Calculated properties

According to r2SCAN-D4//PBE0-D3(BJ), the gas-phase reaction SiH3OCH(CH2N(CH3)2)(CH3) → SiH3OCH(CH2NCH3)(CH3) + CH3 (remark: not checked against measurements) has a ΔH_rxn at 298 K of 290.1 kJ/mol.

According to ωB97M-V//ωB97X-D3(BJ), the gas-phase silylation Ir(acac)(cod) + SiH4 → Ir(SiH3)(cod) + Hacac (Hacac: acetylacetone (enol), acac: acetylacetonate, cod: 1,5-cyclooctadiene) (remark: not checked against measurements) has a heat of reaction ΔH at 298 K of 166.3 kJ/mol, a Gibbs free energy of reaction at 100 °C and 1 bar of 141.4 kJ/mol, a Gibbs free energy of reaction at 200 °C and 1 bar of 134.3 kJ/mol, a Gibbs free energy of reaction at 300 °C and 1 bar of 127.1 kJ/mol and a Gibbs free energy of reaction at 400 °C and 1 bar of 119.9 kJ/mol.

At the ωB97M(2)//PBE0-D3(BJ) level, the gas-phase reaction GeH3(iPr) → GeH4 + propene (remark: not checked against measurements) shows a heat of reaction at 298 K (ΔH, negative if exothermic) of 100.1 kJ/mol.

At the CCSD(T)//PBE0-D3(BJ) level, the gas-phase reaction AsH2(OH) → AsH + H2O (remark: not checked against measurements) shows a heat of reaction at 298 K (ΔH, negative if exothermic) of 111.2 kJ/mol.